Calculated properties

- α-cristobalite SiO2(101) with 4.9 single silanols per nm², band of the Hf-Cl stretch of Cl bonded to Hf (one mode per cell) at the reacting site after the step O-HfCl3* + H2O → O-HfCl2(OH)* + HCl (earlier: HfCl4 binds at O-H and loses Cl as HCl), 1.6 nm² cell: rev-vdW-DF2 (remark: not checked against measurements; the product may have lower forms; less sure, as it couples to atoms that were held) infrared intensity I_⊥ (per cell, field perpendicular to the surface plane) 29 km/mol